Computed values

When O-deficient, Be-doped monoclinic Hf$_{0.5}$Zr$_{0.5}$O$_2$ (P21/c), 3.12% of cation sites holding Be and 1.56% of O sites empty for charge neutrality (in-plane lattice fixed to the polar phase's (001) plane at -2% biaxial strain, most stable orientation of this phase, one Zr$_{16}$Hf$_{15}$BeO$_{63}$ special quasirandom structure) is calculated with r²SCAN+rVV10, the average Bader charge of Be is 1.76 e, the average Bader charge of Hf is 2.71 e, the average Bader charge of Zr is 2.67 e and the average Bader charge of O is -1.35 e.